Simulation summary

According to r2SCAN meta-GGA, an In atom (bonded to 5 O; 3.09 Å from the defect) at an O vacancy holding one H (charge +1; as H on metal; the missing O was bonded to 3 In and 1 Zn; nearest metals In at 1.9 Å, Zn at 2.0 Å, In at 2.5 Å, In at 3.1 Å and Zn at 3.5 Å) in amorphous In-Ga-Zn oxide (In:Ga:Zn = 4:2:3) (remark: such values missed their lab check, which had only other elements; a learned potential made the glass) has a quadrupole coupling C_Q of ¹¹⁵In of -293 MHz and a field-gradient asymmetry η of 0.85.
At the DD-PBE0 on r2SCAN geometries level, an Ir atom dissolved interstitially in amorphous Al2O3 (+1 charge state, average over supercells) (remark: not checked against measurements; a learned potential made the glass; a lower path may be missing; a saddle is unconfirmed) shows a barrier to migrate 10 Å from its lowest site of 3.37 eV.